With r2SCAN+D3(BJ)-ATM, we obtain for ZnIn5Ga4 (C2/m) a ΔHf of 0.09 eV atom⁻¹.
With r2SCAN+D3(BJ), we obtain for a two-dimensional crystal of TiVSn2S8 (P2/m) (layer number N = 1) a ΔHf of -0.81 eV atom⁻¹.
With r²SCAN, we obtain for ordered Cu2ZnSiTe3.5Se0.5 (P1) a ΔHf of -0.25 eV atom⁻¹.
With PBEsol, we obtain for Sc2Zn (Pnma) a ΔHf of -0.28 eV atom⁻¹.
Calculations on RhAsP (P21) with rev-vdW-DF2 (remark: doubtful: it includes the strain energy of another functional's geometry) yield a ΔHf of -0.57 eV atom⁻¹.
With PBEsol, we obtain for Sc2Pd2Ga (Immm) a ΔHf of -0.83 eV atom⁻¹.
With r²SCAN, we obtain for a two-dimensional crystal of Nb3ReSe8 (Cm) (layer number N = 1) (remark: doubtful: it includes the strain energy of another functional's geometry) a ΔHf of -0.87 eV atom⁻¹.
Calculations on Fe9Ge (C2/m) with HSE06 (remark: doubtful: it includes the strain energy of another functional's geometry) yield a ΔHf of -0.04 eV atom⁻¹.